{"compound": "O vacancy near the interface in HfO2/SiO2/Si(110)", "system": "in amorphous SiO2, 2.5 Å from interface 1 with the upper Si(110) face, site coordinated by 2 Si", "method": "TASK", "remark": "one site in one model; a metastable level in HSE06; not converged with the cell's size; the same calculation in HSE06 missed its lab check", "transition level above valence band of Si (+2/+1) [eV]": 0.84}